Calculated properties

Crystal	Space group	Theory	Remark	Result
hexagonal Nb$_5$Ge$_3$B	No. 193	DFT-r2SCAN	-	net magnetization 0.00 μB/atom
rhombohedral Sr$_3$Lu$_4$O$_9$(02-27) surface	No. 148	r2SCAN+rVV10	about 0.7 eV more on a face of like energy; the crystal distorts in a learned potential	semilocal EA 0.73 eV; semilocal IP 4.28 eV
NiAs-type platinum monobismuthide(11-20) surface	-	DFT-r2SCAN	-	hydrogen adsorption energy calculated with the r²SCAN functional -0.31 eV; sulfur adsorption energy calculated with the r²SCAN functional -0.56 eV; E$_{ads}$(H) − E$_{ads}$(S) (r2SCAN) 0.25 eV
cubic Laves phase CaNi$_2$(100) surface	-	DFT-r2SCAN	-	vacuum work function 3.12 eV